| Crystal | Symmetry | Case | Functional | Remark | Result |
|---|---|---|---|---|---|
| trigonal ordered In0.25Al0.75P | P3m1, no. 156 | ε_biax = +1% in the (11-20) plane | GFN1-xTB (tight binding) | - | total energy per atom referenced to zero strain 1.833 meV atom⁻¹; average in-plane stress (tensile positive) 1.300 GPa |
| WSe2 | - | atomically thin sheet, +2.4% equibiaxial in-plane strain | LDA | - | total energy per atom referenced to zero strain 15.71 meV atom⁻¹; mean in-plane stress (σ_xx + σ_yy)/2 (negative in compression) 3.432 N/m |
| SnO2 | C2 | +1% biaxial strain in the (001) plane | rigid-ion Morse (force field) | - | total energy per atom referenced to zero strain 0.877 meV atom⁻¹; average in-plane stress (tensile positive) 0.432 GPa |
| monoclinic CrVTi4C4 | C2/m, no. 12 | ε_biax = -2.4% in the (001) plane | GFN1-xTB (tight binding) | - | total energy per atom referenced to zero strain 12.46 meV atom⁻¹; average in-plane stress (tensile positive) -8.801 GPa |
| monoclinic InCu2ScO4 | C2/m, no. 12 | ε_[001] = -1.5%, uniaxial | PBEsol | - | total energy per atom referenced to zero strain 1.377 meV atom⁻¹; uniaxial stress (tension positive) -2.002 GPa |
| monoclinic Zr4GeSb7 | Pm, no. 6 | ε_biax = -1.6% in the (001) plane | PET-MAD-S 1.6 (machine-learned potential) | - | total energy per atom referenced to zero strain 6.178 meV atom⁻¹; average in-plane stress (tensile positive) -2.679 GPa |
| orthorhombic NiRb2Te2 | Immm, no. 71 | ε_[010] = -1%, uniaxial | AM05 | - | total energy per atom referenced to zero strain 0.267 meV atom⁻¹; uniaxial stress (tension positive) -0.267 GPa |
| B1 CrN | - | ε_[111] = -1%, uniaxial | SevenNet-0 (machine-learned potential) | not the ground state | total energy per atom referenced to zero strain -0.236 meV atom⁻¹; uniaxial stress (tension positive) 0.821 GPa |
| monoclinic ordered Ge0.4Si0.6 | Cm, no. 8 | ε_biax = -3% in the (010) plane | GFN1-xTB (tight binding) | - | total energy per atom referenced to zero strain 20.05 meV atom⁻¹; average in-plane stress (tensile positive) -4.565 GPa |
| alpha-cristobalite SiO2 | P43212 | +2% uniaxial strain along [110] | PBEsol | - | total energy per atom referenced to zero strain 0.909 meV atom⁻¹; uniaxial stress (tension positive) 1.140 GPa |
| WS3 | Pm-3m | +4.5% biaxial strain in the (001) plane | SevenNet-0 (machine-learned potential) | - | total energy per atom referenced to zero strain 58.95 meV atom⁻¹; average in-plane stress (tensile positive) 6.691 GPa |
| trigonal Sn2Cu2CeLa | P-3m1, no. 164 | biaxially strained by +3% in the (11-20) plane, cell otherwise fixed | MACE-MPA-0 (machine-learned potential) | - | total energy per atom referenced to zero strain 17.75 meV atom⁻¹; average in-plane stress (tensile positive) 3.638 GPa |
| ordered Sn0.5Ge0.5Se | - | atomically thin sheet, uniaxial strain ε_yy = +1.6%, y in-plane and ⊥ shortest lattice vector | PBE | - | total energy per atom referenced to zero strain 0.283 meV atom⁻¹; 2D uniaxial stress σ (positive in tension) 0.154 N/m |
| rhombohedral ordered GeTe0.5Se0.5 | R3m, no. 160 | biaxially strained by -3% in the (0001) plane, cell otherwise fixed | CHGNet 0.3.0 (machine-learned potential) | - | total energy per atom referenced to zero strain 8.892 meV atom⁻¹; average in-plane stress (tensile positive) -2.133 GPa |
| rhombohedral Mo6W | R-3, no. 148 | ε_biax = -3% in the (0001) plane | MACE-MPA-0 (machine-learned potential) | - | total energy per atom referenced to zero strain 41.50 meV atom⁻¹; average in-plane stress (tensile positive) -15.22 GPa |
| Ba3ZrHf2O9 | P4/mmm | +1% biaxial strain in the (001) plane | r²SCAN | - | total energy per atom referenced to zero strain 3.043 meV atom⁻¹; average in-plane stress (tensile positive) 3.614 GPa |
| TaW2 | Fmmm | +1.2% biaxial strain in the (001) plane | MACE-MPA-0 (machine-learned potential) | - | total energy per atom referenced to zero strain 6.816 meV atom⁻¹; average in-plane stress (tensile positive) 5.280 GPa |
| rhombohedral AlFeLa2O6 | R-3, no. 148 | ε_biax = +1.5% in the (0001) plane | SevenNet-l3i5 (machine-learned potential) | - | total energy per atom referenced to zero strain 5.550 meV atom⁻¹; average in-plane stress (tensile positive) 4.982 GPa |
| TiWO5 | Pmc21 | +2.25% shear strain between [001] and [010] | PET-OMat-S (machine-learned potential) | - | total energy per atom referenced to zero strain 0.515 meV atom⁻¹; shear stress σ_s 0.478 GPa |
| CoSb2Te4 | - | sheet, +0.75% biaxial strain in its plane | MACE-MPA-0 (machine-learned potential) | - | total energy per atom referenced to zero strain 0.685 meV atom⁻¹; mean in-plane stress (σ_xx + σ_yy)/2 (negative in compression) 0.682 N/m |
| InAlPSb | Pmm2 | +2.25% uniaxial strain along [100], other dimensions held | optB88-vdW | - | total energy per atom referenced to zero strain 4.280 meV atom⁻¹; uniaxial stress (tension positive) 2.091 GPa |
| trigonal ordered Cd0.5Hg0.5S | P3m1, no. 156 | ε_[11-20] = +1%, uniaxial | Stillinger-Weber (force field) | - | total energy per atom referenced to zero strain 0.662 meV atom⁻¹; uniaxial stress (tension positive) 0.851 GPa |
| Ga2AsBr | R3m | +1% biaxial strain in the (0001) plane, other dimensions held | LDA | - | total energy per atom referenced to zero strain 1.547 meV atom⁻¹; average in-plane stress (tensile positive) 0.921 GPa |
| Fe4CoPt5 | P4/mmm | -2.25% uniaxial strain along [100] | EAM (force field) | - | total energy per atom referenced to zero strain 3.459 meV atom⁻¹; uniaxial stress (tension positive) -3.913 GPa |